Simulation summary

clean Ge(100)-p(2×2) with buckled dimers, Hf atom (bonded to 4 N, and to 2 Ge of the surface) of intact adsorbed Hf(NMe2)4, 0.78 nm⁻² coverage by HSE06 ΔSCF on r2SCAN+rVV10 geometries (remark: its lab check passed, but had no case like this; its calibration, in a metal, may not carry over; less sure, as electrons probably drifted into a level that the hole pulls down; less sure for a transition metal in a compound) => core-level Hf 4f7/2 binding energy (from the vacuum level of the adsorbate-free surface, calibrated to one measured line) 21.00 eV
bare (001) surface of monoclinic HfO2, surface Hf atom (bonded to 6 O, and to N of the adsorbate; 0.6 Å below the adsorbate-free surface's top heavy atom) beside intact adsorbed HfCp(NMe2)3, 0.95 nm⁻² coverage by HSE06 ΔSCF on r2SCAN+rVV10 geometries (remark: its lab check passed, but had no case like this; the surface is metastable, as it has a lower form; partly dissociated, with a bond stretched by over 18%; its calibration, in a metal, may not carry over; a bond of the surface opens; less sure for a transition metal in a compound) => core-level Hf 4f7/2 binding energy (from the vacuum level of the adsorbate-free surface, calibrated to one measured line) 21.89 eV
(0001) face of beta-Si3N4 with surface densities of 6.0 nm⁻² F and 6.0 nm⁻² NH, Hf atom (bonded to 4 Cl, and to F of the surface) of intact adsorbed HfCl4, 0.67 nm⁻² coverage by PBEsol ΔSCF on r2SCAN+rVV10 geometries (remark: its lab check passed, but had no case like this; its calibration, in a metal, may not carry over; less sure for a transition metal in a compound) => core-level Hf 4f7/2 binding energy (from the vacuum level of the adsorbate-free surface, calibrated to one measured line) 22.73 eV